Computed values

[rev-vdW-DF2] HfMo3Se2Te6 [P3m1]: density of states within about 0.4 eV of the Fermi level = 0.260 states/eV per atom
[TASK] InAl2AsSb2 [Imm2], (010) surface, 12.9 Å film: computed smallest direct gap = 2.002 eV
[r2SCAN meta-GGA] Y6Te3Se2 [C2/m], substitutional P impurity at the Se site, on 1 of 6 sublattice sites: substitution energy = 0.02 eV
[r2SCAN meta-GGA] TiPdGe (11-20) [P-6m2], slab thickness = 10.6 Å: mean distance to the nearest neighbour = 2.574 Å, distance between the film's outermost nuclei = 8.819 Å, shortest distance between two atoms = 2.424 Å